[transition-state theory on rev-vdW-DF2//r2SCAN+rVV10] methylated amorphous SiO2 (a model of SiOCH), with 2.8 Si-CH3 and 1.4 OH per nm², reaction O-H* + MoCl5 → O-MoCl4* + HCl, 1.45 nm² cell, gas at 10 Pa (remark: not checked against measurements; one patch of a glass that a learned potential made; the slab may have a lower form): E_a,des of the gaseous product at 250 °C (Arrhenius) = 0.19 eV, log10[k_des(product) (s⁻¹)] at 250 °C = 12.2